First-principles data

Os2P2NCl (Pc), (010) surface, 16.8 Å film by HSE06 hybrid DFT -> VBM depth below vacuum 5.3 eV
BrINbO (C2), two-dimensional crystal, 2 layers by HSE06 hybrid DFT -> VBM depth below vacuum 6.0 eV